{"compound": "Bi3AsSe3", "space_group": "P21/m", "system": "(10-1) surface, ending in Se over Se and Bi, from the bulk band edges", "method": "r2SCAN+rVV10", "IP [eV]": 5.43}